r2SCAN-D4/SMD//B3LYP-D4 with no outer waters run on aqueous conversion of [TeO3]²⁻ (trigonal pyramidal, singlet) to [TeO2(OH)2]²⁻ (seesaw, singlet), liquid water as the balancing species (remark: not checked against measurements) finished: standard Gibbs energy change at 25 °C = 9.1 kJ/mol
LC-ωPBE-D3(BJ)/SMD//B3LYP-D4 with no outer waters run on aqueous conversion of [FeI2(H2O)4]⁺ (octahedral, sextet) to [FeI2(H2O)3]⁺ (trigonal bipyramidal, sextet), liquid water as the balancing species (remark: not checked against measurements) finished: standard Gibbs energy change at 25 °C = 13.4 kJ/mol
ωB97M-V/SMD//B3LYP-D4 with no outer waters run on aqueous conversion of [Ni(NH2OH)(OH)(H2O)4]⁺ (octahedral, triplet, ligand bound by 1 amine N, protonated at O on N) to [Ni(NH2O)(H2O)4]⁺ (octahedral, triplet, ligand bound by 1 O on N and 1 amine N), balanced by liquid water; ligand, in any protonation state: hydroxylamine (remark: not checked against measurements) finished: standard Gibbs energy change at 25 °C = 28.7 kJ/mol
LC-ωPBE-D3(BJ)/SMD//B3LYP-D4 with no outer waters run on the aqueous conversion of [Sn(C3H2O4)(OH)3(H2O)]⁻ (distorted octahedral, singlet, ligand bound by 2 carboxyl O) to [Sn(C3H2O4)(OH)3(H2O)2]⁻ (octahedral, singlet, ligand bound by 1 carboxyl O), balanced by liquid water; ligand, in any protonation state: malonate (remark: not checked against measurements) finished: standard Gibbs energy change at 25 °C = 34.6 kJ/mol
PBE0-D3(BJ)/SMD//B3LYP-D4 with no outer waters run on aqueous conversion of [Pb(C2HO4)(H2O)2]⁺ (distorted seesaw, singlet, ligand bound by 2 carboxyl O, protonated at carboxyl O) to [Pb(C2HO4)(H2O)4]⁺ (square pyramidal, singlet, ligand bound by 1 carboxyl O, protonated at carboxyl O), balanced by liquid water; ligand, in any protonation state: oxalate (remark: not checked against measurements) finished: standard Gibbs energy change at 25 °C = 15.9 kJ/mol
ωB97M-V/SMD//B3LYP-D4 with no outer waters run on aqueous conversion of [Y(C5H7O2)(OH)(H2O)5]⁺ (square antiprismatic, singlet, ligand bound by 2 carbonyl O) to [Y(C5H7O2)(OH)(H2O)3]⁺ (octahedral, singlet, ligand bound by 2 carbonyl O), balanced by liquid water; ligand, in any protonation state: acetylacetonate (remark: not checked against measurements) finished: standard Gibbs energy change at 25 °C = 8.8 kJ/mol
LC-ωPBE-D3(BJ)/SMD//B3LYP-D4 with no outer waters run on aqueous conversion of [Ce(C6H4NO2)(H2O)7]²⁺ (capped square antiprismatic, doublet, ligand bound by 1 carboxyl O and 1 ring N) to [Ce(C6H4NO2)(H2O)5]²⁺ (pentagonal bipyramidal, doublet, ligand bound by 1 carboxyl O and 1 ring N), balanced by liquid water; ligand, in any protonation state: picolinate (remark: not checked against measurements) finished: standard Gibbs energy change at 25 °C = -4.9 kJ/mol
PBE0-D3(BJ)/SMD//B3LYP-D4 with no outer waters run on aqueous conversion of [Au(SO4)(OH)(H2O)2] (square planar, singlet, ligand bound by 1 sulfuryl O) to [Au(HSO4)(OH)2(H2O)] (square planar, singlet, ligand bound by 1 sulfuryl O, protonated at sulfuryl O), balanced by liquid water; ligand, in any protonation state: sulfate (remark: not checked against measurements) finished: standard Gibbs energy change at 25 °C = -2.7 kJ/mol
r2SCAN-D4/SMD//B3LYP-D4 with no outer waters run on the aqueous conversion of [WCl(OH)3(H2O)2] (distorted octahedral, triplet) to [WOCl(OH)(H2O)3] (octahedral, singlet), balanced by liquid water (remark: not checked against measurements) finished: standard Gibbs energy change at 25 °C = 66.3 kJ/mol
ωB97M-V/SMD//B3LYP-D4 with no outer waters run on the aqueous conversion of [Sn(C2H7NO)(OH)(H2O)]⁺ (distorted seesaw, singlet, ligand bound by 1 alcohol OH and 1 amine N, protonated at coordinated alcohol O) to [Sn(C2H7NO)(OH)]⁺ (trigonal pyramidal, singlet, ligand bound by 1 alcohol OH and 1 amine N, protonated at coordinated alcohol O), balanced by liquid water; ligand, in any protonation state: ethanolamine (remark: not checked against measurements) finished: standard Gibbs energy change at 25 °C = 1.5 kJ/mol
ωB97M-V/SMD//B3LYP-D4 with no outer waters run on aqueous conversion of [Mn(C3H2O4)2(H2O)2]²⁻ (octahedral, sextet, ligand bound by 4 carboxyl O) to [Mn(C3H2O4)2]²⁻ (tetrahedral, sextet, ligand bound by 4 carboxyl O), balanced by liquid water; ligand, in any protonation state: malonate (remark: not checked against measurements) finished: standard Gibbs energy change at 25 °C = 19.8 kJ/mol
PBE0-D3(BJ)/SMD//B3LYP-D4 with no outer waters run on the aqueous conversion of [Ce(C4H4O5)(H2O)6]⁺ (tricapped trigonal prismatic, doublet, ligand bound by 1 alcohol OH and 2 carboxyl O, protonated at coordinated alcohol O) to [Ce(C4H4O5)(H2O)6]⁺ (square antiprismatic, doublet, ligand bound by 2 carboxyl O, protonated at alcohol O), ligand, in any protonation state: L-malate (remark: not checked against measurements) finished: standard Gibbs energy change at 25 °C = 5.0 kJ/mol
LC-ωPBE-D3(BJ)/SMD//B3LYP-D4 with no outer waters run on the aqueous conversion of [Co(C2H6NO)(H2O)4]²⁺ (octahedral, singlet, ligand bound by 1 alcohol O and 1 amine N) to [Co(C2H7NO)(OH)(H2O)3]²⁺ (octahedral, singlet, ligand bound by 1 alcohol OH and 1 amine N, protonated at coordinated alcohol O), balanced by liquid water; ligand, in any protonation state: ethanolamine (remark: not checked against measurements) finished: standard Gibbs energy change at 25 °C = 3.4 kJ/mol
r2SCAN-D4/SMD//B3LYP-D4 with no outer waters run on aqueous conversion of [Ce(H2P2O7)(H2O)7]⁺ (capped square antiprismatic, doublet, ligand bound by 2 phosphoryl O, protonated at phosphoryl O ×2) to [Ce(H2P2O7)(H2O)6]⁺ (square antiprismatic, doublet, ligand bound by 2 phosphoryl O, protonated at phosphoryl O ×2), balanced by liquid water; ligand, in any protonation state: pyrophosphate (remark: not checked against measurements; Ce's f orbital was held fixed, which can move it by several kJ/mol) finished: standard Gibbs energy change at 25 °C = 6.2 kJ/mol
ωB97M-V/SMD//B3LYP-D4 with 12 explicit outer waters and a learned potential's vibrations run on the aqueous conversion of [Bi(C6H4O7)(H2O)3]⁻ (pentagonal pyramidal, singlet, ligand bound by 1 alcohol O and 2 carboxyl O) to [Bi(C6H4O7)(H2O)4]⁻ (capped trigonal prismatic, singlet, ligand bound by 1 alcohol O and 2 carboxyl O), balanced by liquid water; ligand, in any protonation state: citrate (remark: not checked against measurements; unsure by about 10 kJ/mol) finished: standard Gibbs energy change at 25 °C = 4.0 kJ/mol
ωB97M-V/SMD//B3LYP-D4 with 12 explicit outer waters and a learned potential's vibrations run on aqueous conversion of [Ru(NH3)3(H2O)4]⁴⁺ (capped trigonal prismatic, singlet) to [Ru(NH3)3(H2O)3]⁴⁺ (octahedral, triplet), liquid water as the balancing species (remark: not checked against measurements; unsure by about 10 kJ/mol) finished: standard Gibbs energy change at 25 °C = 1.0 kJ/mol
LC-ωPBE-D3(BJ)/SMD//B3LYP-D4 with no outer waters run on aqueous conversion of [In(C10H13N2O8)(H2O)] (capped trigonal prismatic, singlet, ligand bound by 2 amine N and 4 carboxyl O, protonated at carboxyl O) to [In(C10H13N2O8)(H2O)2] (capped octahedral, singlet, ligand bound by 2 amine N and 3 carboxyl O, protonated at carboxyl O), balanced by liquid water; ligand, in any protonation state: ethylenediaminetetraacetate (remark: not checked against measurements) finished: standard Gibbs energy change at 25 °C = 21.1 kJ/mol
PBE0-D3(BJ)/SMD//B3LYP-D4 with no outer waters run on the aqueous conversion of [Ba(C2O4)(H2O)8] (tricapped trigonal prismatic, singlet, ligand bound by 1 carboxyl O) to [Ba(C2O4)(H2O)5] (pentagonal bipyramidal, singlet, ligand bound by 2 carboxyl O), balanced by liquid water; ligand, in any protonation state: oxalate (remark: not checked against measurements) finished: standard Gibbs energy change at 25 °C = -15.5 kJ/mol
LC-ωPBE-D3(BJ)/SMD//B3LYP-D4 with no outer waters run on aqueous conversion of [ZnBr2(H2O)2] (tetrahedral, singlet) to [ZnBr2(H2O)3] (trigonal bipyramidal, singlet), liquid water as the balancing species (remark: not checked against measurements) finished: standard Gibbs energy change at 25 °C = 10.9 kJ/mol
ωB97M-V/SMD//B3LYP-D4 with 12 explicit outer waters and a learned potential's vibrations run on the aqueous conversion of [Mo(C4H4O6)(H2O)3]⁺ (octahedral, quartet, ligand bound by 1 alcohol OH and 2 carboxyl O, protonated at alcohol O and coordinated alcohol O) to [Mo(C4H5O6)(OH)(H2O)4]⁺ (octahedral, quartet, ligand bound by 1 carboxyl O, protonated at alcohol O ×2 and carboxyl O), balanced by liquid water; ligand, in any protonation state: L-tartrate (remark: not checked against measurements; unsure by about 10 kJ/mol) finished: standard Gibbs energy change at 25 °C = 28.0 kJ/mol
r2SCAN-D4/SMD//B3LYP-D4 with no outer waters run on aqueous conversion of [WO3(C2H4O2)(H2O)]²⁻ (distorted octahedral, singlet, ligand bound by 2 alcohol O) to [WO3(C2H4O2)]²⁻ (trigonal bipyramidal, singlet, ligand bound by 2 alcohol O), balanced by liquid water; ligand, in any protonation state: ethylene glycol (remark: not checked against measurements) finished: standard Gibbs energy change at 25 °C = -11.8 kJ/mol
PBE0-D3(BJ)/SMD//B3LYP-D4 with no outer waters run on aqueous conversion of [TiCl2(OH)(H2O)3] (octahedral, doublet) to [TiCl2(OH)(H2O)2] (trigonal bipyramidal, doublet), liquid water as the balancing species (remark: not checked against measurements) finished: standard Gibbs energy change at 25 °C = 7.7 kJ/mol
PBE0-D3(BJ)/SMD//B3LYP-D4 with no outer waters run on aqueous conversion of [Sn(H2PO4)2(OH)2(H2O)2] (octahedral, singlet, ligand bound by 2 phosphoryl O, protonated at phosphoryl O ×4) to [Sn(H2PO4)(H3PO4)(OH)3(H2O)] (octahedral, singlet, ligand bound by 2 phosphoryl O, protonated at phosphoryl O ×5), balanced by liquid water; ligand, in any protonation state: phosphate (remark: not checked against measurements) finished: standard Gibbs energy change at 25 °C = 4.1 kJ/mol
ωB97M-V/SMD//B3LYP-D4 with 12 explicit outer waters and a learned potential's vibrations run on aqueous conversion of [Sr(C4H4O6)(H2O)6] (square antiprismatic, singlet, ligand bound by 2 carboxyl O, protonated at alcohol O ×2) to [Sr(C4H4O6)(H2O)5] (square antiprismatic, singlet, ligand bound by 2 alcohol OH and 1 carboxyl O, protonated at coordinated alcohol O ×2), balanced by liquid water; ligand, in any protonation state: L-tartrate (remark: not checked against measurements; unsure by about 10 kJ/mol) finished: standard Gibbs energy change at 25 °C = 9.0 kJ/mol
LC-ωPBE-D3(BJ)/SMD//B3LYP-D4 with no outer waters run on aqueous conversion of [Zn(C2H3O2)3(H2O)3]⁻ (octahedral, singlet, ligand bound by 3 carboxyl O) to [Zn(C2H3O2)3(H2O)2]⁻ (trigonal bipyramidal, singlet, ligand bound by 3 carboxyl O), balanced by liquid water; ligand, in any protonation state: acetate (remark: not checked against measurements) finished: standard Gibbs energy change at 25 °C = -16.1 kJ/mol
r2SCAN-D4/SMD//B3LYP-D4 with no outer waters run on aqueous conversion of [ScBr(H2O)5]²⁺ (octahedral, singlet) to [ScBr(H2O)7]²⁺ (square antiprismatic, singlet), liquid water as the balancing species (remark: not checked against measurements) finished: standard Gibbs energy change at 25 °C = 9.9 kJ/mol
ωB97M-V/SMD//B3LYP-D4 with no outer waters run on aqueous conversion of [Ge(H2PO4)2(OH)3]⁻ (trigonal bipyramidal, singlet, ligand bound by 2 phosphoryl O, protonated at phosphoryl O ×4) to [Ge(HPO4)(H2PO4)(OH)2]⁻ (tetrahedral, singlet, ligand bound by 2 phosphoryl O, protonated at phosphoryl O ×3), balanced by liquid water; ligand, in any protonation state: phosphate (remark: not checked against measurements) finished: standard Gibbs energy change at 25 °C = -6.4 kJ/mol